Rb2InGaBr6 (Fm-3m, No. 225)
functional: r2SCAN+rVV10
occupied Ga 4s band center relative to the valence band maximum: -3.59 eV
occupation n_4p per Ga atom: 1.2
occupation n_4p per Br atom: 5.5
occupied Br 4p band center relative to the valence band maximum: -2.87 eV

CsCoRhF6 (Imma, No. 74)
functional: r2SCAN+U
computed Eg^dir: 1.60 eV

BiCu3O4 (Pm-3n)
functional: r2SCAN+U
formation energy: -0.82 eV atom⁻¹

Cr2CoB2 (Immm)
functional: r2SCAN meta-GGA
cell volume per atom: 8.8 A^3/atom

La2S6O21 (P-1, No. 2)
functional: r2SCAN meta-GGA
cell volume per atom: 14.2 A^3/atom

Na2UTiTe4 (P2/m)
functional: HSE06 hybrid DFT
computed band gap: 0.66 eV

CrPt6Ag (P4/mmm, No. 123)
functional: r2SCAN meta-GGA
average volume of chromium atoms by Bader partitioning: 9.2 Å3
average volume of platinum atoms by Bader partitioning: 16.5 Å3
average volume of silver atoms by Bader partitioning: 13.5 Å3

NdRh3C (Pm-3m)
functional: r2SCAN meta-GGA
remark: metallic, and in good metals electrons carry most of the heat
electronic thermal conductivity from the Wiedemann–Franz law at 300 K: 31 W/(m K)
bulk-to-shear modulus ratio: 2.86
speed of longitudinal sound waves: 5.34 km/s
S-wave velocity VS: 2.61 km/s
mean sound velocity vm: 2.93 km/s
T_Debye: 355 K
minimum phonon thermal conductivity: 0.97 W/(m K)

ScHfRh (P4/nmm, No. 129)
functional: r2SCAN meta-GGA
scandium site moment: 0.34 μ_B
rhodium site moment: 0.13 μ_B

Co4InGe6 (I-42m, No. 121)
functional: r2SCAN meta-GGA
interband contribution to ε2 at 0.5 eV: 52
interband contribution to ε2 at 0.75 eV: 24
interband contribution to ε2 at 1 eV: 18
interband contribution to ε2 at 1.25 eV: 16
interband contribution to ε2 at 1.5 eV: 16
interband contribution to ε2 at 2 eV: 18

KSmTe2 (R-3m, No. 166)
functional: HSE06 hybrid DFT
remark: 4f levels left out
computed Eg^dir: 2.77 eV
computed Eg (with SOC): 1.56 eV
computed direct band gap with SOC: 2.54 eV

WMo3Se8 (P-6m2, No. 187)
functional: r2SCAN+rVV10
elastic shear modulus: 35.5 GPa
E-modulus: 86.4 GPa
ν: 0.22
density: 7.39 g/cm^3
bulk modulus B: 38.5 GPa
elastic anisotropy (universal index): 4.1

CuAu3ZnGa (P21/m, No. 11)
functional: r2SCAN meta-GGA
absolute value of the nuclear quadrupole coupling constant of zinc: 7.06 MHz
highest nuclear quadrupole resonance frequency of zinc: 2.10 MHz
EFG tensor eigenvalue Vzz for Ga: 4.73 ×10²¹ V/m²
ηQ(Ga): 0.65
absolute value of the nuclear quadrupole coupling constant of gallium: 19.6 MHz
highest nuclear quadrupole resonance frequency of gallium: 10.5 MHz

Ba7SrAu3 (Cm)
functional: r2SCAN+rVV10
average QTAIM charge of Ba: 0.65 e
average QTAIM charge of Sr: 0.77 e
average QTAIM charge of Au: -1.76 e

Sc2SbO (Pmmn, No. 59)
functional: r2SCAN meta-GGA
density of states at the Fermi level: 0.40 per eV per atom

CaCu2Ga (P63/mmc, No. 194)
functional: r2SCAN meta-GGA
occupation n_3d per Cu atom: 9.8
copper 3d band centre (filled states only, Fermi level at zero): -3.31 eV
occupation n_4s per Ga atom: 1.4
gallium 4s band centre (filled states only, Fermi level at zero): -6.82 eV
occupation n_4p per Ga atom: 3.2
gallium 4p band centre (filled states only, Fermi level at zero): -2.65 eV